compound & space group & case & functional & remark & conduction-band effective mass [m_0] & lab value \\
\hline
Sn$_{3}$GeO$_{4}$ & C2/m, #12 & at 6 GPa & rev-vdW-DF2 & - & 0.29 & - \\
CdZn$_{5}$S$_{6}$ & P3m1, #156 & at 0.5 GPa & GLLB-SC & - & 0.21 & - \\
HgZn3S4 & P3m1 & - & PBE & - & 0.12 & - \\
PbZrO$_{3}$ & P4mm, #99 & with the lattice vectors of PbTiO$_{3}$ & MS2 & - & 0.28 & - \\
SnSi$_{2}$Ge$_{3}$ & I-4m2, #119 & - & r²SCAN & - & 0.10 & - \\
SnTiO3 & Amm2 & at 5 GPa & r²SCAN & - & 0.96 & - \\
Hf2GeSiO8 & R3m & - & PBE & - & 0.71 & - \\
Mo$_{3}$WS$_{8}$ & Pmm2, #25 & under biaxial strain of -1.6% in the (010) plane & rev-vdW-DF2 & doubtful & 0.67 & - \\
Ge$_{2}$Sc$_{2}$Te$_{5}$ & Cm, #8 & - & PBE & doubtful & 0.81 & - \\
rhombohedral Al4C3 & R-3m & +0.8% biaxial strain in the (0001) plane & PBE & doubtful & 0.35 & - \\
Ba$_{2}$LiAlO$_{4}$ & P4/mmm, #123 & - & PBEsol & - & 0.41 & - \\
Mg$_{4}$CBr$_{4}$ & I4/mmm, #139 & at 3 GPa & GLLB-SC & - & 0.22 & - \\
SiO2 & P6222 & - & mBJ & - & 0.57 & SiO2 (amorphous): electron mass 0.5 m_e (film, tunnelling effective mass, thermally grown thin oxide, Fowler-Nordheim tunnelling) \\
Li$_{2}$TaSbO$_{6}$ & R-3, #148 & - & LDA+U & - & 0.63 & - \\
SiGe & C2/m & +1.5% biaxial strain in the (100) plane & PBE & doubtful & 0.11 & - \\
Rb$_{2}$KAsF$_{6}$ & Fm-3m, #225 & - & PBEsol & - & 1.28 & - \\